Computed values

HISS gives the (10-10) surface plane of Sn3CdSe4 (R-3m) (6.0 Å slab) an ionisation energy of 5.1 eV.

HSE gives a neutral Se_i center in Cd8Se5Te3 (P3m1) (supercell size: 48 atoms, reference: pure elements) a formation energy E_f of 1.4 eV.

GGA-PBEsol predicts that a Hg_Ga center in a sheet of GaInSTe (1/9 substitution) (remark: doubtful) has an E_vac − EF of 5.4 eV.

HSE predicts that the (0001) surface plane of Sn3Co2 (P63/mmc) (12.6 Å slab) has an E_vac − EF of 4.3 eV.

TM gives a Nb_Al center (site 3 of 5) in TiAl3 (titanium trialuminide) (I4/mmm) (x_Nb = 8.33%) an electronic density of states near the Fermi level (within about 0.4 eV) of 0.425 states/eV per atom.

GGA-PBEsol gives IrRuMnGe (F-43m) a magnetization M of 1.0 Bohr magnetons per atom.

HSE predicts that a (100)-oriented film of RhPtLaGe2 (with a thickness of about 8 Å, orientation given in the ordered crystal's own axes) has a calculated electronic band gap of 0.0 eV.

GAM predicts that a neutral Vac_Pd center in PdPt4Ru (P4/mmm) (54-atom host supercell) has an electronic density of states near the Fermi level (within about 0.4 eV) of 1.383 states/eV per atom.

MACE-MPA-0+D3(BJ) (machine-learned potential) gives In2Al4PSb5 (Aem2) a formation energy per atom of -0.1 eV atom⁻¹.

rVV10 predicts that a neutral Ca_Mg center in YMg6Ca2 (P6/mmm) (supercell size: 27 atoms, reference: pure elements) (remark: doubtful: it includes the strain energy of another functional's geometry) has a formation energy E_f of 0.4 eV.

HSE12s predicts that a Li_Ag center in AgSc3Mg2 (P4/mmm) (x_Li = 11.1%) has an electronic density of states near the Fermi level (within about 0.4 eV) of 0.710 states/eV per atom.

r²SCAN predicts that ZrSc2N3 (P-3m1) has a formation energy per atom of -2.1 eV atom⁻¹.

r²SCAN predicts that Fe substituting for Ta in L12 TaCo3 (Pm-3m) (1 in 8) (remark: doubtful) has a ΔE_sub of 0.1 eV.

mBEEF gives a Te_Se center in SnHf2S5Se (P3m1) (1/4 substitution) a calculated largest eigenvalue gap in the neighborhood of the Fermi level of 0.445 eV and a calculated E_gap (HOMO-LUMO) of 0.445 eV.

HSE gives W2Si (I4/mcm) an electronic density of states near the Fermi level (within about 0.4 eV) of 0.464 states/eV per atom.

LDA+U gives a Sb_Pt center in a sheet of Pt3MnO8 (1/9 substitution) an ionisation energy of 6.6 eV.

HSEsol gives the (010) surface plane of orthorhombic gadolinium fluoride (10.4 Å slab) a CBM depth below vacuum of 1.6 eV.

PET-OMat-S (machine-learned potential) gives Ga2Al3 (R-3m) a mean atomic volume of 17 Å^3/atom.

HSE gives a neutral Vac_Si center (next to 2 C) in GeSiC (Cm) (36-atom host supercell) an electronic density of states near the Fermi level (within about 0.4 eV) of 0.147 states/eV per atom.

PBEsol+DMFT gives Al4V2Y (I4/mmm) a maximum dynamically screened moment of a d shell in the paramagnetic state of 0.399 μ_B, an instantaneous d-shell moment (maximum over sites) of 1.986 μ_B and a quasiparticle mass enhancement of 1.335.

r²SCAN+D3(BJ)-ATM predicts that a neutral Ga-on-As antisite (site 2 of 2) in Ga3Al3P4As2 (Cm) (36-atom cell, from the pure elements) (remark: doubtful: it includes the strain energy of another functional's geometry) has a formation energy E_f of 3.0 eV.

PBEsol+SOC gives a Co_C center in CN (Pnnm) (1/16 substitution) a total magnetic moment per cell of 1 μ_B, a largest on-site spin moment of 0.593 μ_B and a max. abs. orbital moment on a single atom of 0.021 μ_B.

r²SCAN+SOC gives the (010) surface of Ca2AuGe2 (C2/m) (8.9 Å film) (remark: doubtful: it includes the strain energy of another functional's geometry) a surface formation energy of 1.1 J/m2.

HSEsol predicts that the (10-10) surface plane of CrNbSi (P-62m) (5.7 Å slab) has a calculated electronic band gap of 0.0 eV.